DFT results

Calculations on Ga-site Hg (11-fold site) in Co2Ga3 (space group P-3m1, trigonal) (16.7% Hg substitution) with r2SCAN yield a unit cell dimension a of 4.009 Å, a c-axis length of 5.048 Å, a ⟨d⟩ from the doped site to its 11 NNs of 2.803 Å and a ΔV_atom/V_atom of 5.149 %.

Calculations on HfTi5Zr2O2 (space group I4/mmm) with MACE-MPA-0 (machine-learned potential) yield a heat of formation of -1.06 eV/atom.